Computed values

compound  space group  method  remark  energy of mixing from Ba3SrTa2O9 and Pb3SrTa2O9 in the P63/m structure [meV/atom]
Ba$_5$PbSr$_2$Ta$_4$O$_{18}$  No. 174  r2SCAN+rVV10  doubtful: the cell and its end members may not have kept one structure  9.073